Simulation summary

crystal	symmetry	case	method	remark	surface energy [J/m2]	measured
Fe2SbAsS2	P-1	(001) facet, 10.8 Å thick	DFT (PBEsol)	doubtful	1.22	-
α-LiBO2	-	(010) facet, 10.9 Å thick	DFT-LDA	doubtful: it includes the strain energy of another functional's geometry	0.72	-
Ti2N	R-3m	(11-20) facet, 4.5 Å thick	DFT (PBEsol)	-	2.89	-
wurtzite AlN	-	(10-10) facet, 8.1 Å thick	r2SCAN meta-GGA	-	2.39	-
GeSiCSn	R3m	(11-20) facet, 9.3 Å thick	DFT (PBEsol)	-	1.19	-
Ni2P	P-62m	(10-10) facet, 5.0 Å thick	DFT (PBEsol)	-	1.60	-
fcc Ni	-	(001) facet, 8.8 Å thick	vdW-DF-cx	doubtful: it includes the strain energy of another functional's geometry	2.73	Ni (Fm-3m): mean surface energy 2.28 J/m²
Ag3Sn	Pmmn	(100) surface, 7.2 Å film	PW91	-	0.73	-
rock-salt CsI	-	(110) facet, 5.4 Å thick	DFT (PBEsol)	-	0.13	-
NiAs-type CrSb	-	(11-20) facet, 8.0 Å thick	DFT (PBE)	-	1.00	-
GaScO3	C2/m	(001) facet, 11.7 Å thick	r2SCAN meta-GGA	doubtful: it includes the strain energy of another functional's geometry	1.70	-
L10 PdHg	-	(110) facet, 10.6 Å thick	DFT (PBE)	doubtful: it includes the strain energy of another functional's geometry	0.64	-